Pb2SnCGe2 (C2) by LDA (remark: doubtful: it includes the strain energy of another functional's geometry) -> mixing energy relative to Sn3CGe2 and Pb3CGe2 in the I-4m2 structure -3.622 meV atom⁻¹